First-principles data

Q: What does HSE06 hybrid DFT give for CuPt-ordered InGaP2 in R3m?
A: The computed band gap is 1.54 eV.
Measurements on it find a band gap of 1.85 eV (CuPt-ordered, 298 K, ordered alloy, smallest gap observed).

Q: What does HSE06 hybrid DFT give for NaCaCl3 in R-3?
A: The computed band gap is 6.98 eV.

Task: estimate the HSE06 hybrid DFT result for Ca2BeSi2O7 in P-421m.
Answer: computed band gap 6.89 eV

Task: estimate the HSE06 hybrid DFT result for trigonal Ca2Sb2Sr in P-3m1.
Answer: computed band gap 1.77 eV

Q: What does HSE06 hybrid DFT give for orthorhombic Ga2GeO5 in Pnnm?
A: The computed band gap is 4.48 eV.

Task: estimate the HSE06 hybrid DFT result for NiVO4 in Cmcm.
Answer: computed band gap 1.00 eV

Q: What does r2SCAN meta-GGA give for orthorhombic CoSi2Tm in Cmcm (remark: 4f levels left out)?
A: The computed band gap is 0.00 eV.

Task: estimate the HSE06 hybrid DFT result for rhombohedral Cl2KNa in R-3m.
Answer: computed band gap 6.54 eV

Q: What does r2SCAN+U give for monoclinic Ag3FeO8V2 in C2/c?
A: The computed band gap is 1.79 eV.

Task: estimate the r2SCANh result for SrCa3O4 in Pm-3m.
Answer: computed band gap 4.78 eV

Task: estimate the r2SCAN+rVV10 result for orthorhombic CaCl10Sr4 in Immm.
Answer: computed band gap 5.72 eV

Q: What does r2SCAN meta-GGA give for monoclinic S3V2 in P2_1/m?
A: The computed band gap is 0.22 eV.

Q: What does HSE06 hybrid DFT give for cubic Cu3TaTe4 in P-43m?
A: The computed band gap is 1.73 eV.

Q: What does HSE06 hybrid DFT give for monoclinic Al2As3In in Cc?
A: The computed band gap is 2.04 eV.

Task: estimate the an optimally tuned hybrid with spin-orbit coupling result for Cd3(BO3)2 in Pnnm.
Answer: computed band gap 4.38 eV

Q: What does G0W0 with spin-orbit coupling give for tetragonal Be3Te4Zn in I-42m?
A: The computed band gap is 2.89 eV.

Task: estimate the HSE06 hybrid DFT result for orthorhombic AlH5Mg in C222_1.
Answer: computed band gap 4.39 eV

Task: estimate the r2SCAN meta-GGA result for tetragonal CdGa2GeN4 in I-42m.
Answer: computed band gap 1.62 eV

Q: What does HSE06 hybrid DFT give for monoclinic BrNbTe4 in C2/c?
A: The computed band gap is 0.69 eV.

Task: estimate the r2SCAN meta-GGA result for Fe4Al3Si in I4/mmm.
Answer: computed band gap 0.00 eV

Task: estimate the GW (G0W0@r2SCAN) result for cubic As7Ga8P in F-43m.
Answer: computed band gap 1.49 eV

Task: estimate the r2SCAN+U result for σ-Ni2P2O7 in P21/c.
Answer: computed band gap 4.20 eV

Task: estimate the HSE06 hybrid DFT result for orthorhombic CoK2Pt2S4 in Fmmm.
Answer: computed band gap 1.99 eV

Q: What does HSE06 hybrid DFT give for orthorhombic AsGaSe in Pnma?
A: The computed band gap is 1.81 eV.